First-principles data

crystal; system; method; remark; result
clean (110) facet of Mo; full inhibitor layer of acetone (bound by acetone → C3H5O* + ½ H2), 1.54 nm² slab cell, inhibitor loading 4.6 molecules/nm²; optB88-vdW//r²SCAN+rVV10; r2SCAN+rVV10 missed its lab check on layers' densities and losses; "average reaction energy per molecule -1.56 eV; reaction energy for re-adsorption of the most weakly bound molecule -1.15 eV"
amorphous Si3N4 with surface densities of 4.3 NH2 and 4.3 NH per nm²; full inhibitor layer of acetylacetone (enol) (bound by Hacac + NH2* → C5H7O2* + NH3), 1.16 nm² slab cell, inhibitor loading 3.4 molecules/nm²; r²SCAN+rVV10; "this method missed its lab check on layers' densities and losses; one patch of a glass that a learned potential made; the slab has a lower form; this layer may not form"; "average reaction energy per molecule -0.29 eV; reaction energy for re-adsorption of the most weakly bound molecule -0.12 eV"
clean (110) facet of W; full inhibitor layer of butyltrihydroxysilane (bound by Si(nBu)(OH)3 → SiC4H11O3* + ½ H2), 1.48 nm² slab cell, inhibitor loading 5.4 molecules/nm²; r²SCAN+rVV10; "this method missed its lab check on layers' densities and losses; its electronic state is in doubt"; "average reaction energy per molecule -2.71 eV; reaction energy for re-adsorption of the most weakly bound molecule -2.84 eV"
a-HfO2 with 6.7 F/nm²; full inhibitor layer of aniline (bound by aniline → aniline*), 1.19 nm² slab cell, inhibitor loading 3.3 molecules/nm²; HSE06-D3(BJ)//r²SCAN+rVV10; "r2SCAN+rVV10 missed its lab check on layers' densities and losses; one patch of a glass that a learned potential made; the slab has a lower form"; "average reaction energy per molecule -1.50 eV; reaction energy for re-adsorption of the most weakly bound molecule -1.13 eV"
bare Ru(0001); full inhibitor layer of thiophene (bound by thiophene → C4H4S*), 1.57 nm² cell, 2.5 molecules per nm²; optB88-vdW//r²SCAN+rVV10; "r2SCAN+rVV10 missed its lab check on layers' densities and losses; a denser layer of further products may form"; "average reaction energy per molecule -3.10 eV; reaction energy for re-adsorption of the most weakly bound molecule -2.11 eV"
clean (111) facet of Cu; full inhibitor layer of 2,2,6,6-tetramethyl-3,5-heptanedione (enol) (bound by Hthd → C11H19O2* + ½ H2), 1.48 nm² slab cell, inhibitor loading 1.3 molecules/nm²; RPBE//r²SCAN+rVV10; r2SCAN+rVV10 missed its lab check on layers' densities and losses; "average reaction energy per molecule 1.65 eV; reaction energy for re-adsorption of the most weakly bound molecule 1.78 eV"
dehydrated amorphous SiO2 with 1.4 free OH groups per nm² and strained, exposed Si atoms; full inhibitor layer of aniline (bound by aniline → C6H6N* + H*, opening a bond of the surface), 1.45 nm² slab cell, inhibitor loading 1.4 molecules/nm²; rev-vdW-DF2//r²SCAN+rVV10; "r2SCAN+rVV10 missed its lab check on layers' densities and losses; one more molecule would fit; one patch of a glass that a learned potential made; sensitive to the site; the slab has a lower form"; average reaction energy per molecule -1.93 eV
amorphous Al2O3 with 7.2×10¹⁴ OH/cm²; full inhibitor layer of benzoic acid (bound by PhCOOH + OH* → C7H5O2* + H2O), 1.11 nm² slab cell, inhibitor loading 4.5 molecules/nm²; ωB97M-V//r²SCAN+rVV10; "r2SCAN+rVV10 missed its lab check on layers' densities and losses; one patch of a glass that a learned potential made; the slab has a lower form"; "average reaction energy per molecule -0.79 eV; reaction energy for re-adsorption of the most weakly bound molecule -0.86 eV"